Task: estimate the r²SCAN-D4//ωB97X-D3(BJ) result for the unimolecular decomposition of Ta(O)H(g) to TaH(g) and O(g) (remark: not checked against measurements; includes a large, rough spin-orbit shift; a ground state's spin is unsure).
Answer: bond dissociation energy at 0 K 8.29 eV